Pb₃Zn₂Te₅ (R3̄m)
functional: PBEsol
average volume per atom: 28.8 Å³ per atom